Compound; Symmetry; System; Method; Remark; Result; experimental value
Ga2AsP; P-4m2; -; DFT-PBE; -; "lattice constant a 3.977 Å; lattice parameter c 11.24 Å; density ρ 4.581 g/cm³; avg. NN distance rNN 2.428 Å; average bond length from Ga to its 4 closest atoms 2.436 Å"; -
Ni; -; -; DFT-PBEsol; -; net magnetic moment μ 0.62 μB per atom; saturation moment per atom = 0.604 μB (fcc, 0 K)
SrCaH4; P4/nmm; 2 + 2 superlattice; PET-OMat-S+D3(BJ) (machine-learned potential); -; formation enthalpy -0.60 eV atom⁻¹; -
Co-Pt-Ni compound CoPtNi; P3m1; -; PET-OMat-S (machine-learned potential); -; formation enthalpy -0.01 eV atom⁻¹; -
Bi₂Te₂Se; -; two-dimensional crystal; PBE+D3; -; formation enthalpy -0.25 eV atom⁻¹; -
cobalt bromide (CoBr₂); -; two-dimensional crystal, two stacked monolayers, same orientation, bromine above deeper-lying bromine; rev-vdW-DF2; -; ionisation energy 6.05 eV; -
InSe; -; sheet; optB86b-vdW; -; formation enthalpy -0.41 eV atom⁻¹; -
ordered YTa₀.₅Nb₀.₅O₄; P1; superlattice with 2/2 periodicity; MACE-MPA-0 (machine-learned potential); -; formation enthalpy -3.26 eV atom⁻¹; -
BiSbSeTe₂; -; two-dimensional crystal, bilayer, parallel stacking, Te over Se; r2SCAN+rVV10; doubtful; ionisation energy 5.08 eV; -
yttrium chloride (YCl); -; two-dimensional crystal, bilayer, 0° twist, Cl atop Cl; vdW-DF2; -; workfunction 4.99 eV; -
cobalt telluride (CoTe₂); -; two-dimensional crystal, two monolayers stacked with a 180° twist, tellurium above cobalt; DFT-r2SCAN; -; DOS near EF (about ±0.2 eV) 0.514 states/eV per atom; -
ordered AgAl₀.₅Ga₀.₅Te₂; P3m1; superlattice with 2/2 periodicity; LAK; -; DOS near EF (about ±0.4 eV) 0.201 states/eV per atom; -